formula	system	method	remark	classical turning point at 1 eV [Å]	classical turning point at 3 eV [Å]
isolated neutral P–Ni atom pair	lowest-energy electronic solution found, head-on encounter, energy as E$_{CM}$	scalar-relativistic CCSD(T)	not checked against measurements; less sure, as one determinant describes the pair poorly	1.559	1.488